{"formula": "Gd2Ni5Si4", "sg": "C2/m", "xc": "PBE+U", "net magnetic moment [μB/atom]": 1.3}
{"formula": "FeLi₂O₃", "sg": "C2/m, #12", "xc": "vdW-DF", "net magnetic moment [μB/atom]": 0.3}
{"formula": "CoO₃Zr", "sg": "R3c, #161", "xc": "PBE+U", "net magnetic moment [μB/atom]": 0.0}
{"formula": "CuIn2SnO6", "sg": "P-6m2", "case": "-1% biaxial strain in the (0001) plane", "xc": "r²SCAN", "net magnetic moment [μB/atom]": 0.1}
{"formula": "Hf₂NbO₈Ti", "sg": "P2, #3", "xc": "GGA-PBE", "net magnetic moment [μB/atom]": 0.1}
{"formula": "erbium niobate", "sg": "I4̄m2, #119", "case": "(001) plane strained biaxially by +1%", "xc": "GGA-PBEsol", "net magnetic moment [μB/atom]": 0.5}
{"formula": "chromium thiophosphate", "case": "isolated sheet, under an in-plane biaxial strain of -0.5%", "xc": "GGA-PBEsol", "net magnetic moment [μB/atom]": 0.5}
{"formula": "HfSSe₃V", "sg": "P3m1, #156", "case": "FM state", "xc": "r²SCAN", "net magnetic moment [μB/atom]": 0.2}
{"formula": "Al₂O₆TiY", "sg": "Imm2, #44", "xc": "GGA-PBE", "net magnetic moment [μB/atom]": 0.1}
{"formula": "Br₃CsTi", "sg": "P6₃/mmc, #194", "xc": "GGA-PBEsol", "net magnetic moment [μB/atom]": 0.2}
{"formula": "Co₇Cu", "sg": "C2/m, #12", "case": "+0.5% uniaxial strain parallel to [001]", "xc": "vdW-DF-C09", "net magnetic moment [μB/atom]": 1.4}
{"formula": "Cs2CoZn2O4", "sg": "C2/c", "xc": "r²SCAN", "net magnetic moment [μB/atom]": 0.0}
{"formula": "CoLiO₆Si₂", "sg": "Cc, #9", "xc": "PBE+U", "net magnetic moment [μB/atom]": 0.4}
{"formula": "VCr2O6", "sg": "P42/mnm", "xc": "r²SCAN", "net magnetic moment [μB/atom]": 0.6}
{"formula": "Fe5Co3", "sg": "Cmmm", "xc": "GGA-PBE", "net magnetic moment [μB/atom]": 2.3}
{"formula": "orthorhombic calcium manganite", "case": "collinear AFM, moments changing sign from one (001) plane to the next", "xc": "mBJ", "net magnetic moment [μB/atom]": 0.0}
{"formula": "Fe2PtPd2Ni3", "sg": "Pmm2", "xc": "r²SCAN", "net magnetic moment [μB/atom]": 1.2}
{"formula": "Br₄GdLa₃O₄", "sg": "P4mm, #99", "xc": "PBE+U", "net magnetic moment [μB/atom]": 0.6}
{"formula": "Mn₂O₆TiZr", "sg": "R3, #146", "xc": "GGA-PBEsol", "net magnetic moment [μB/atom]": 0.0}
{"formula": "BaO₆Ru₂Sr", "sg": "Fm3̄m, #225", "case": "P = 4 GPa", "xc": "AM05", "net magnetic moment [μB/atom]": 0.2}
{"formula": "CoCuNb", "sg": "Imma, #74", "case": "(001) plane strained biaxially by -0.8%", "xc": "GGA-PBEsol", "net magnetic moment [μB/atom]": 0.1}
{"formula": "Au₂Mn", "sg": "I4/mmm, #139", "case": "P = 10 GPa", "xc": "LDA", "net magnetic moment [μB/atom]": 1.3, "experiment": "Au2Mn (tetragonal, I4/mmm) at ambient pressure: saturation moment per atom = 1.16 μB (in a saturating field, field-induced ferromagnetic state, extrapolated to infinite field and 0 K, magnetization)"}
{"formula": "TiBiRu2O6", "sg": "R3", "xc": "GGA-PBE", "net magnetic moment [μB/atom]": 0.1}
{"formula": "FNiPSn", "sg": "P4/mmm, #123", "case": "P = 8 GPa", "xc": "LDA", "net magnetic moment [μB/atom]": 0.2}
{"formula": "HfO₄V", "sg": "Pmn2₁, #31", "xc": "LDA", "remark": "doubtful", "net magnetic moment [μB/atom]": 0.2}
{"formula": "D03 Fe₃Ga", "xc": "WC", "net magnetic moment [μB/atom]": 1.4}
{"formula": "WRe3Se5Te3", "sg": "P3m1", "xc": "optB88-vdW", "net magnetic moment [μB/atom]": 0.1}
{"formula": "MnCoPtNi", "sg": "Pmm2", "case": "+0.5% biaxial strain in the (100) plane", "xc": "GGA-PBEsol", "net magnetic moment [μB/atom]": 1.5}
{"formula": "CoNaO₄Ti", "sg": "Pnma, #62", "xc": "PBE+U", "net magnetic moment [μB/atom]": 0.0}
{"formula": "AlFePtRh", "sg": "Pmmm, #47", "case": "+3% uniaxial strain parallel to [010]", "xc": "LDA", "net magnetic moment [μB/atom]": 0.9}
{"formula": "AlF₉Fe₂", "sg": "P3̄m1, #164", "xc": "r²SCAN", "net magnetic moment [μB/atom]": 0.0}
{"formula": "FeMnNi₃Pd₃", "sg": "Amm2, #38", "xc": "r²SCAN", "net magnetic moment [μB/atom]": 1.3}